First-principles data

a shorted capacitor of wurtzite Al0.67Sc0.33N (0001) between Ti-ended TiN(111) electrodes (8 cation planes thick, ordered alloy with zigzag chains of the rarer cation, rock-salt TiN strained to fit the film, abrupt single-domain model, with 1 N added for each outermost cation at its top interface, polarized away from the top interface) was studied in PBEsol on r2SCAN+rVV10 geometries (remark: not checked against measurements; the electrode is strained by up to 5.6%; an electrode reconstructed; includes any change in the interface's reconstruction), where its energy change from the stoichiometric interface (relative to N2 at 0 K, uncorrected) equals -0.65 eV per N added.